rev-vdW-DF2 gives SiH2I2* → SiH2I* + I* on Br-precovered, Si-terminated NbSi2(10-12) (6.5 Br/nm²) (slab cell with a surface area of 1.53 nm²) (remark: this method missed its lab check on clean surfaces' barriers; the surface itself rearranges; the layer rearranges into a higher form than its reference, and a lower one may exist; the barrier may be too low, as DFT didn't follow the whole path; it binds differently on the clean surface) an energy of the transition state less that on the clean surface, both relative to the gas of 2.65 eV.
r2SCAN meta-GGA predicts that K on Ti's site in Ti2AlC (P63/mmc) has a Bader charge of K of 0.59 e, a magnetic moment of K of 0 μB, a relaxation volume of 16.2 Å³, a shortest K-C distance of 2.77 Å, a shortest K-Al distance of 2.93 Å and a shortest K-Ti distance of 3.23 Å.
r2SCAN+rVV10 gives the ligand transfer F* + NbCl5 → Cl* + NbFCl4, which hands Cl to a top Zn atom (originally bonded to 5 F) on ZnF2 (110) surface (1.65 nm² slab cell) (remark: the saddle may be that of another motion) a Bader charge of the reacting Zn atom at the transition state of 1.46 e, a Bader charge of the reacting F atom at the transition state of -0.71 e, a Bader charge of the reacting Nb atom at the transition state of 2.52 e and a Bader charge of the reacting Cl atom at the transition state of -0.61 e.
HISS gives the Ca-vacancy pair (Ca_Ga–V_O) in beta-Ga2O3 (O site with 3 Ga neighbours at a mean 1.91 Å and Ga site with 6 O neighbours at a mean 2.00 Å, magnetic moment 1 μ_B at q = +2 and 0 μ_B at q = +1, metastable configuration at q = +2) a mass-weighted displacement ΔQ between the charge states (+2/+1) of 3.43 amu^½ Å and a largest displacement of an atom between the charge states (+2/+1) of 0.25 Å.